First-principles data

Within one-shot HSE06 on r2SCAN+rVV10 orbitals and geometries, a free-standing (100) film of 2 cation layers cut from cubic (Fm-3m) ZrO2 (bare, held to its symmetry) (remark: not checked against measurements; keeps its phase only while its symmetry is held) is found to have a surface energy (mean of both faces) of 2.78 J/m² and an energy relative to the bulk monoclinic (P21/c) phase of 2414.1 meV per cation.
Within r2SCAN+rVV10, a slab model of the monoclinic Hf₀.₅Zr₀.₅O₂ (010) surface (P21/c, free-standing, 3 cation layers) (layered order with Hf and Zr each on every other plane, no surface passivation) (remark: not checked against measurements; it may have no barrier to the lower form; only metastable) is found to have a surface energy (mean of both faces) of 2.38 J/m², an energy relative to the bulk monoclinic (P21/c) phase of 1317.1 meV per cation, an energy above the lowest structure found for this film of 242 meV per cation and a magnitude of the difference between its faces' vacuum levels of 0.37 eV.
Within one-shot HSE06 on r2SCAN+rVV10 orbitals and geometries, a free-standing (100) film of 3 cation layers cut from rutile (P42/mnm) TiO2 (bare) (remark: not checked against measurements) is found to have a surface energy (mean of both faces) of 0.88 J/m².
Within one-shot HSE06 on r2SCAN+rVV10 orbitals and geometries, a (100) slab in vacuum with 12 cation layers cleaved from bulk rock-salt ZnO (space group Fm-3m) (no adsorbates) (remark: not checked against measurements) is found to have a surface energy (mean of both faces) of 0.65 J/m², an energy relative to the bulk wurtzite (P63mc) phase of 318.3 meV per cation and an energy of the crystal that it was cut from relative to the bulk wurtzite (P63mc) phase of 256.7 meV per cation.
a slab model of the monoclinic HfO₂ (110) surface (P21/c, free-standing, 10 cation layers) (no adsorbates) was studied in LDA on r2SCAN+rVV10 geometries (remark: not checked against measurements), where its surface energy (mean of both faces) equals 1.72 J/m², its energy relative to the bulk monoclinic (P21/c) phase equals 406.8 meV per cation and its magnitude of the difference between its faces' vacuum levels equals 0.00 eV.
Within LDA on r2SCAN+rVV10 geometries, a free-standing (110) film of 12 cation layers cut from rock salt (Fm-3m) MgO (bare) (remark: not checked against measurements) is found to have a surface energy (mean of both faces) of 2.55 J/m², an energy relative to the bulk rock salt (Fm-3m) phase of 328.6 meV per cation and a magnitude of the difference between its faces' vacuum levels of 0.00 eV.
Within PBEsol on r2SCAN+rVV10 geometries, a β-Ga₂O₃ film (C2/m phase, (2̄01) orientation, free-standing, 6 cation layers) (planes indexed in a 12.2 × 3.0 × 5.8 Å lattice, (2×1) surface mesh, loading of 6 H₂O/45 Å² on each face) (remark: the same calculation in r2SCAN+rVV10 missed its lab check) is found to have a surface energy (mean of both faces, relative to the crystal and free H2O at 0 K) of -1.27 J/m² and an energy change from the bare film (per H2O taken up, negative if favorable) of -1.018 eV.
the PdAl(1 1 0) surface (space group P2₁3) (outer planes as cut: Pd/AlPd/Al/Al at depths of 0.0/0.7/1.4/1.8 Å) was studied in rev-vdW-DF2 (remark: not checked against measurements), where its surface energy equals 1.92 J/m².
Within r2SCAN+rVV10, a free-standing (0001) film of 4 cation layers cut from hexagonal (P-3m1) La2O3 (hkl for a 3.9 × 3.9 × 6.1 Å cell, adsorbate-free, in-plane cell optimized, areas quoted as cleaved) (remark: not checked against measurements) is found to have a surface energy (mean of both faces) of 0.92 J/m², an energy relative to the bulk hexagonal (P-3m1) phase of 381.7 meV per cation and a magnitude of the difference between its faces' vacuum levels of 0.01 eV.
Within optB88-vdW//rev-vdW-DF2, the (201) surface of RhSi (space group Pnma) (outer planes as cut: RhSi/RhSi/Rh/Si at depths of 0.0/1.0/1.3/1.6 Å, axes: 5.6 × 3.1 × 6.4 Å) (remark: not checked against measurements) is found to have a surface energy of 2.27 J/m².
Within RPBE on rescaled PBEsol geometries, the TiN(5 5 3) surface (space group Fm3̄m) (unreconstructed, vicinal to N-terminated (111), second most stable step-edge termination (PBEsol, mid-range chemical potentials), lowest-coordinated atom 2-fold N, excess of 0.33 N atoms per period relative to bulk plus terraces) (remark: not checked against measurements; a single point with large forces left, so relaxing it would change the energy; may include a rearrangement that the flat terrace's cell can't make) is found to have a surface energy (chemical potentials midway between the pure elements' limits) of 3.73 J/m².
Within r2SCAN+rVV10, free-standing wz-AlN(112̄0) (bulk space group P6_3mc, thickness of 10 cation layers) (1 HF(ads) per side per cell, cell area 27 Å²) (remark: not checked against measurements) is found to have a surface energy (mean of both faces, relative to the crystal and free HF at 0 K) of 0.79 J/m², an energy relative to the bulk wurtzite (P63mc) phase and free HF at 0 K of 132.0 meV per cation and an energy change from the bare film (per HF taken up, negative if favorable) of -3.251 eV.
the Ir(2 2 3) surface (space group Fm3̄m) (non-reconstructed, misoriented from the (111) plane) was studied in RPBE on rescaled PBEsol geometries (remark: not checked against measurements), where its surface energy equals 2.33 J/m².
Within r2SCAN on r2SCAN+rVV10 geometries, a free-standing (01-12) film of 8 cation layers cut from α (corundum, R-3c) Al2O3 (indexed on a 4.8 × 4.8 × 13.0 Å cell, with 3 H2O taken up on each face per 24 Å² cell) (remark: the same calculation in r2SCAN+rVV10 missed its lab check) is found to have a surface energy (mean of both faces, relative to the crystal and free H2O at 0 K) of -0.64 J/m² and an energy change from the bare film (per H2O taken up, negative if favorable) of -1.309 eV.